Calculated properties

Formula; Symmetry; System; Functional; Remark; Result
Ta4Al5; I4/mmm; (110) surface, 12.5 Å film; HSE06; doubtful: it includes the strain energy of another functional's geometry; surface formation energy 2.56 J m⁻²
TiNbMo5; Fmm2; chromium on the molybdenum site (site 4 of 5), 5% Cr substitution; r²SCAN; -; DOS within ~0.4 eV of E_F 0.792 states/eV per atom
MgAg2SnSe4; I-42m; Cd substituting for Ag, 1 in 10; r²SCAN; -; "computed largest spacing between adjacent energy levels near the Fermi level 0.364 eV; computed HOMO-LUMO gap 0.000 eV"
CoPtCu4; P-3m1; (10-10) surface, 6.7 Å thick; r²SCAN; -; "DOS within ~0.2 eV of E_F 0.488 states/eV per atom; spin polarization near the Fermi level -28.20 %; maximum site-projected spin moment 2.008 Bohr magnetons"